Calculated properties

gas-phase EI fragmentation pathway MoO2H + e⁻ → Mo(O)H + O⁺ + 2e⁻ / B2GP-PLYP-D3(BJ)//ωB97X-D3(BJ) (remark: not checked against measurements) / thermochemical threshold energy at 0 K 20.38 eV